Calculated properties

| Compound | System | Theory | Remark | Result |
|---|---|---|---|---|
| S-for-Ir substitution at the metastable form of the commensurate interface of IrAl(110) with O-terminated low-quartz SiO2(0001) | substituting for Ir 1.0 Å from the interface plane, one solute atom per 1.27 nm², matched at 10:6 surface cells, rotated by 0°, SiO2 strained by 1.4% and -0.6% | r²SCAN | not checked against measurements; an idealized interface, with no sites tried inside the SiO2; the partner has distorted; the clean interface may be only metastable; the host has moments that may be an artifact; the solute relaxes over 1 Å off that site | segregation energy from a substitutional site in bulk IrAl (negative if bound) -3.98 eV |
| Al-site Cl at the [1-10] symmetric tilt Σ3 (111) grain boundary in CsCl-type IrAl | one solute atom per 0.62 nm² | PBEsol | not checked against measurements | segregation energy from a substitutional site in bulk IrAl (negative if bound) (most stable site) -1.39 eV |
| Cl substituting for Al at the coincidence interface of IrAl(110) with Ta-terminated WC-type TaN(0001) | one solute atom per 1.14 nm², matched at 9:16 surface cells, rotated by 5.9°, TaN strained by -0.4% and -4.2% | PBEsol | not checked against measurements; an idealized interface, with no sites tried inside the TaN | segregation energy from a substitutional site in bulk IrAl (negative if bound) (most stable site) -1.74 eV |